Computed values

Within transition-state theory on HSE06-D3(BJ)//r²SCAN+rVV10, the reaction O-Al(iBu)2* → O-AlH(iBu)* + Me2C=CH2 (β-hydride elimination; following O-H* + Al(iBu)3 → O-Al(iBu)2* + isobutane; the grafted Al is bonded to one O and one OH of the surface) on (101) surface of α-cristobalite SiO2 with 4.9 Q³ silanols per nm² (A_cell = 1.63 nm²) (remark: not checked against measurements; a higher saddle may lie on the way; the products lie above the transition state) is found to have a log₁₀(k/s⁻¹) for barrier crossing at 100 °C of -9.1, a log₁₀(k/s⁻¹) for barrier crossing at 200 °C of -4.3, a log₁₀(k/s⁻¹) for barrier crossing at 300 °C of -1.2 and a log₁₀(k/s⁻¹) for barrier crossing at 400 °C of 1.1.